{"formula": "dissociation of adsorbed HCl into adsorbed Cl and H on the Ru/Si-terminated (110) surface of CsCl-type RuSi", "xc": "harmonic transition-state theory on r2SCAN+rVV10//rev-vdW-DF2", "remark": "the same calculation in rev-vdW-DF2 missed its lab check on barriers", "log₁₀ of the forward rate constant kf (s⁻¹) at 200 °C": 11.7, "log₁₀ of the forward rate constant kf (s⁻¹) at 300 °C": 11.7, "log₁₀ of the forward rate constant kf (s⁻¹) at 400 °C": 11.8, "log10(k_rev/s⁻¹) at 300 °C, per site at unit coverages": 5.6, "log10 of the reactive sticking coefficient at 300 °C": -0.2}
{"formula": "cleavage of the Ge–H bond in the GeH(SiH3)2–H cluster model of SiGe by OH⁻ in aqueous solution", "case": "direct mechanism with no adduct intermediate, 3 additional explicit waters, etchant concentration 1 mol/L", "xc": "B3LYP-D4/C-PCM", "remark": "this method missed its lab check; ωB97M-V's barriers for Ge and SiGe are far above those from measured etch rates", "free energy rise between the two structures that determine the ωB97M-V barrier (25 °C) [kJ mol⁻¹]": 132.8}
{"formula": "H2O_ads + O_ads → 2 OH_ads on the (111) surface of iridium", "xc": "r2SCAN+rVV10//rev-vdW-DF2", "remark": "the same calculation in rev-vdW-DF2 missed its lab check; the top lies below the separated reactants or products", "activation barrier with respect to the separately adsorbed reactants [eV]": 0.30}
{"formula": "InGaZnO4 (amorphous, quench rate = 3 K/ps)", "case": "O atom (bonded to 1 In, 2 Ga and 1 Zn; 2.82 Å from the defect) at an O vacancy (charge 0; the missing O was bonded to 1 In, 1 Ga and 1 Zn; nearest metals Ga at 1.5 Å, Zn at 1.8 Å, In at 1.8 Å, In at 3.4 Å and Zn at 3.4 Å)", "xc": "HSE06 on r2SCAN geometries", "remark": "such values missed their lab check; a learned potential made the glass", "oxygen-17 quadrupolar coupling C_Q [MHz]": 2.63}
{"formula": "Cl_O defect in a-In-Ga-O (In/Ga = 2/1)", "case": "O site, originally CN = 4 with r(Ga–O) = 1.87, 1.89 Å and r(In–O) = 2.41, 2.47 Å", "xc": "DD-PBE0", "remark": "a learned potential made the glass; not checked against measurements; one site in one model", "O vacancy filling energy relative to ½Cl2 (q = 0 empty, q = +1 filled, EF at the CBM, negative if exothermic) [eV]": -1.52, "O vacancy filling energy relative to ½Cl2 (q = +2 empty, q = +1 filled, EF at the CBM, negative if exothermic) [eV]": -1.60}
{"formula": "interstitial H near the interface of nitrided SiO2 on 4H-SiC(11-20)", "case": "5.3 Å into the 4H-SiC from interface 2, bonded to 1 C + 1 Si at charge +1, bonded to 4 Si at charge -1, Fermi level at the VBM of 4H-SiC, against H2 molecules", "xc": "r²SCAN", "remark": "one site in one model; its depth differs with its charge; not checked against measurements", "defect formation energy in charge state -1 [eV]": 3.82}
{"formula": "splitting of CH2NH2* into CH2* and NH2* on the Al3Ti(110) surface with aluminum as the outermost layer", "xc": "rev-vdW-DF2", "remark": "not checked against measurements", "reaction energy with each species adsorbed separately [eV]": -0.76}
{"formula": "TaHCl4* → TaCl4* + H* on the Al-terminated Al3Ta(110) surface", "xc": "harmonic transition-state theory on rev-vdW-DF2", "remark": "this method missed its lab check on barriers", "log₁₀ of the forward rate constant kf (s⁻¹) at 200 °C": 9.6, "log₁₀ of the forward rate constant kf (s⁻¹) at 300 °C": 10.2, "log₁₀ of the forward rate constant kf (s⁻¹) at 400 °C": 10.6}
{"formula": "W self-diffusion along the Σ13 (431)[-111] symmetric tilt grain boundary in bcc W", "xc": "r²SCAN", "remark": "this method missed its lab check", "energy barrier for tungsten-vacancy migration parallel to [-111] [eV]": 1.03, "energy barrier for tungsten-vacancy migration parallel to [2-57] [eV]": 1.03, "tungsten self-interstitial migration barrier, [-111] direction [eV]": 0.73, "tungsten self-interstitial migration barrier, [2-57] direction [eV]": 0.73}
{"formula": "a-C:H network whose H atomic fraction is 36% (represented by C96H54)", "case": "one N2 molecule, bottleneck of one supercell, 21-atom C ring, centered 1.34 Å from the nearest atom of the pristine host, shortest guest–host distance 2.03 Å for N···H", "xc": "r2SCAN+rVV10", "remark": "not checked against measurements; the glass is a bond-switching model; for the intact gas, which may also react with the glass", "permeation activation energy EP (maximum along the most favorable pathway through the glass, measured from the free gas) [eV]": 1.38, "percolation barrier for diffusion through the glass, measured from the deepest site [eV]": 1.73, "ΔZPE (permeation barrier) [eV]": 0.05}
{"formula": "Ni2ZrSn", "sg": "Fm-3m", "case": "r2SCAN structure", "xc": "LAK + Boltzmann transport with a constant relaxation time", "remark": "the same calculation in r2SCAN missed its lab check on Hall coefficients for a constant mean free path", "ordinary RH (295 K, B → 0) [×10⁻¹⁰ m³/C]": 2.07}
{"formula": "pristine RuAl (110) facet", "case": "C atom (in C8H12Pt; bonded to 2 H and Pt, and to Ru of the surface) of reacted Pt(MeCp)Me3 (split into C8H12Pt (on Al and Ru), CH3 (on Al and Ru) and H (on Ru)), 1.00 nm⁻² coverage", "xc": "r2SCAN ΔSCF on r2SCAN+rVV10 geometries", "remark": "its lab check passed, but had no case like this; other products may be lower", "C 1s XPS peak position on a Fermi-referenced binding-energy scale calibrated with one measured line [eV]": 283.38}
{"formula": "gas-phase dissociation V(iPr)Cl3 → VCl3 + iPr", "xc": "r2SCAN-D4//ωB97X-D3(BJ)", "remark": "not checked against measurements", "energy required to break the bond at T = 0 K [eV]": 1.77}
{"formula": "gaseous InCl(NEt2)", "case": "name: chloro(diethylamido)indium", "xc": "PBE0-D3(BJ)//ωB97X-D3(BJ)", "remark": "not checked against measurements", "ionisation energy (vertical) [eV]": 8.15, "EA_vert [eV]": 1.36, "AEA [eV]": 2.34, "negative-ion vertical detachment energy [eV]": 2.86}
{"formula": "a-In–Ga–Zn–O with cation ratio In:Ga:Zn = 1:3:2", "case": "O atom (bonded to 2 Ga and 1 Zn; 2.66 Å from the defect) at an O vacancy (charge 0; the missing O was bonded to 3 Ga; nearest metals Ga at 1.4 Å, Ga at 1.6 Å, Ga at 3.3 Å, Zn at 3.3 Å and Zn at 3.3 Å)", "xc": "LAK on r2SCAN geometries", "remark": "such values missed their lab check; a learned potential made the glass", "oxygen-17 quadrupolar coupling C_Q [MHz]": 4.55}
{"formula": "HfI4 adsorbed on bare RuO2(110)", "case": "coverage 0.85 per nm², reacted: split into HfI3 (on O and Ru) and I (on Ru), 1 Hf-I bond opened", "xc": "rev-vdW-DF2", "remark": "the same calculation in r2SCAN+rVV10 missed its lab check; other products may be lower", "reaction energy for chemisorption from the gas, with reaction at the surface (negative = exothermic) [eV]": -4.96}
{"formula": "hexagonal La2O3", "case": "Va_{O} center, charge +1, spin 1/2, on the O site with 6 La at a mean 2.73 Å, about D3d symmetry, nucleus: O with 4 La at 2.30 to 2.45 Å, 2.3 Å from the atom with the most spin, mean of 6 alike", "xc": "HSE06", "smallest-magnitude principal value of the ¹⁷O hyperfine tensor [MHz]": -3.56, "¹⁷O principal hyperfine coupling constant (middle by magnitude) [MHz]": -3.61, "largest-magnitude principal value of the ¹⁷O hyperfine tensor [MHz]": -5.50, "core-polarisation term of the isotropic ¹⁷O HFCC [MHz]": 0.39}
{"formula": "HfO2:Al (6.25 cat%) in the monoclinic P21/c phase with compensating V_O on 1.56% of sites", "case": "0 GPa, Hf30Al2O63 quasirandom supercell, single configuration", "xc": "r2SCAN+rVV10", "remark": "not checked against measurements", "computed Eg (counting any defect levels) [eV]": 4.51}
{"formula": "methylated a-SiO2 representing SiOCH, with surface densities of 2.8 nm⁻² for Si-CH3 and 1.4 nm⁻² for OH", "case": "MoOF4 adsorbed, A = 1.45 nm² per cell", "xc": "rev-vdW-DF2//r2SCAN+rVV10", "remark": "not checked against measurements; one patch of a glass that a learned potential made; the slab may have a lower form", "energy of molecular adsorption, with negative values meaning bound [eV]": -0.70}
{"formula": "free pair of neutral chlorine and tantalum atoms", "case": "lowest electronic state found, head-on collision, vs. center-of-mass energy", "xc": "scalar-relativistic ωB97M-V", "remark": "not checked against measurements; lacks spin-orbit coupling, which matters here", "closest-approach distance at 1 eV [Å]": 1.718, "closest-approach distance at 3 eV [Å]": 1.660, "closest-approach distance at 10 eV [Å]": 1.525, "closest-approach distance at 30 eV [Å]": 1.327, "closest-approach distance at 100 eV [Å]": 1.063}
{"formula": "free-standing (100) film of 8 cation layers cut from body-centred tetragonal (P42/mnm) ZnO", "case": "indices based on a 5.5 × 5.5 × 3.3 Å unit cell, bare surfaces", "xc": "r2SCAN+rVV10", "remark": "not checked against measurements", "cation interlayer distance d_1,2, counted from the surface and averaged over the two sides of the slab [Å]": 2.620, "cation interlayer distance d_2,3, counted from the surface and averaged over the two sides of the slab [Å]": 2.721, "cation interlayer distance d_3,4, counted from the surface and averaged over the two sides of the slab [Å]": 2.743, "cation interlayer distance d_4,5, counted from the surface and averaged over the two sides of the slab [Å]": 2.744}
{"formula": "short-circuited Mo(110)/Hf0.5Zr0.5O2(001)/Mo(110) capacitor with a polar Pca2_1 film", "case": "8-cation-layer monodomain film, cation-ordered, biaxially strained by -1%, sharp interfaces, bcc Mo electrodes strained to the film lattice, P referenced to cubic fluorite", "xc": "RPBE on r2SCAN+rVV10 geometries", "remark": "not checked against measurements", "electric field across the film thickness (negative when opposing the polarisation) [MV/cm]": 0.0}
{"formula": "2H-WSe2", "case": "Mn_{i} center", "xc": "r2SCAN+rVV10 with HSE06 band edges", "remark": "a lower state may be missing; a further charge may be stable", "most positive stable charge state [e]": 2}
{"formula": "the gas-phase dissociation CoF(OH) → CoF + OH", "xc": "r2SCAN-D4//ωB97X-D3(BJ)", "remark": "not checked against measurements; a ground state's spin is unsure", "energy required to break the bond at T = 0 K [eV]": 4.31}